crystal	space group	system	functional	remark	result
Cr6N	P-31m	-	r2SCAN	-	calculated electronic band gap 0.00 eV
AgCu₂AsSe₄	I4̄2m, No. 121	same cell size and shape as AgCu₂SbSe₄	LDA	-	calculated electronic band gap 0.00 eV
Fe₂WCSn	P4/mmm, No. 123	(001) plane strained biaxially by -1%	LDA	-	near-Fermi-level density of states (DOS, window half-width ≈ 0.2 eV) 1.117 states/eV per atom; spin polarization near the Fermi level -34.76 %; max. atomic spin moment ms 0.895 Bohr magnetons
AgCN	R3m, No. 160	(112̄0) plane strained biaxially by -0.5%	GW (G₀W₀@PBEsol)	-	calculated electronic band gap 5.53 eV
lead strontium hafnium oxide PbSrHf₂O₆	P4/mmm, No. 123	pressurized to 6 GPa	PET-OMAD-S (machine-learned potential)	-	cell volume per atom 13.4 Å3/atom
calcium lanthanum indium sulfide Ca₂LaInS₄	P2/m, No. 10	(001) plane strained biaxially by -2.4%	PET-OMat-S (machine-learned potential)	-	E_strain 7.086 meV/atom; half-trace of the in-plane stress tensor (compression negative) -1.867 GPa
C₇F₅N	Pc, No. 7	-	LDA	doubtful	conduction-band effective mass 9.24 m_e
Ti-Ta-Fe-Co compound TiTaFeCo	F4̄3m, No. 216	-	PBEsol	-	near-Fermi-level density of states (DOS, window half-width ≈ 0.2 eV) 0.842 states/eV per atom; average vF 3.186 10⁵ m/s; spin polarization near the Fermi level 41.61 %; Hill shear modulus 71.20 GPa; E_Hill 192.3 GPa; C11 313.4 GPa
Cs₂CoSeSF	Cm, No. 8	uniaxial [112̄0] strain of -1%	r2SCAN+rVV10	-	E_strain 0.549 meV/atom; uniaxial tensile stress (negative in compression) -0.784 GPa
PtSiCSn	Pmm2, No. 25	-	r2SCAN	-	cell volume per atom 17.2 Å3/atom
BeCd3SeTe3	Amm2	-	PBEsol	-	cell volume per atom 29.4 Å3/atom
yttrium oxide Y₂O	P3̄m1, No. 164	-	SevenNet-l3i5 (machine-learned potential)	-	ΔHf -1.74 eV atom⁻¹
sodium silver bismuth sulfide Na₂AgBiS₄	I4̄, No. 82	-	mBJ	-	calculated electronic band gap 0.98 eV
Sn3Si4C5	P3m1	-	MS-B86bl	-	near-Fermi-level density of states (DOS, window half-width ≈ 0.4 eV) 0.180 states/eV per atom
MnFe₅GeGa	Amm2, No. 38	uniaxial [010] strain of +1%	HSE06	doubtful	cell volume per atom 13.6 Å3/atom
Ca2Au2AsSb	P3m1	-	PBEsol	-	near-Fermi-level density of states (DOS, window half-width ≈ 0.2 eV) 0.065 states/eV per atom